Calculated properties

Crystal; Symmetry; Functional; Calculated density [g/cm3]; Decomposition energy ΔEd (compound minus competing phases) [meV atom⁻¹]; Crystal binding energy relative to isolated atoms [eV per atom]; Fermi-level density of states [per eV per atom]
KW7Si6N18; C2/m; r²SCAN; 7.79; 12; 6.25; 0.13